Simulation summary

compound  symmetry  case  functional  remark  result
WMo2  Fmmm, no. 69  (010) surface, 11.1 Å film  PBEsol  -  density of states within about 0.2 eV of the Fermi level 0.761 states/eV per atom
GaSc3N4  P4/mmm, no. 123  silicon replacing nitrogen (next to 6 Sc), 25% Si  PBE  -  mean distance from the doped site to its 6 nearest neighbours 2.801 Å; change in volume per atom 22.72 %
CaMg2Bi2  P-3m1, no. 164  neutral interstitial hydrogen, 30-atom cell, from the pure elements  vdW-DF-cx  doubtful: it includes the strain energy of another functional's geometry  formation energy 1.08 eV
Sn2GeSiO8  Pmmm  neutral O vacancy (next to 1 Si), 24-atom cell, from the pure elements  PBE  -  formation energy 3.09 eV